Simulation summary

Formula  Space group  Functional  Mass per unit volume [g/cc]  E_hull (compound itself excluded from the hull) [meV/atom]  Cohesive energy of the solid [eV/atom]  Density of states at the Fermi level [per eV per atom]
Pt3In2  P63/mmc  DFT-r2SCAN  14.35  -34  4.95  0.14